Computed values

a-InGaZnO4 (cooling rate 270 K/ps), O atom (bonded to 3 Ga; 2.77 Å from the defect) at an O vacancy holding one H (charge +1; as H on metal; the missing O was bonded to 1 In, 1 Ga and 2 Zn; nearest metals Ga at 1.9 Å, Zn at 2.4 Å, Zn at 2.5 Å, In at 2.8 Å and Ga at 3.3 Å) / r²SCAN (remark: such values missed their lab check; a learned potential made the glass) / ¹⁷O QCC (C_Q): 5.00 MHz / quadrupolar asymmetry parameter η_Q: 0.48